DFT results

Q: What does rev-vdW-DF2 give for Ti(CH3NCH2)(N(CH3)2)Cl2 adsorbed on Si-terminated C54-TiSi2(111)?
A: The longest intra-adsorbate Ti-N bond length is 2.39 Å, the carbon–nitrogen bond length in the adsorbate is 1.48 Å and the longest intra-adsorbate Ti-Cl bond length is 2.36 Å.

Q: What does rev-vdW-DF2 give for Ti(N(CH3)2)2(CH3)Cl adsorbed on Al-terminated γ-TiAl(110)?
A: The longest intra-adsorbate Ti-N bond length is 2.29 Å, the longest intra-adsorbate C-N bond length is 1.49 Å and the titanium–chlorine bond length in the adsorbate is 2.43 Å.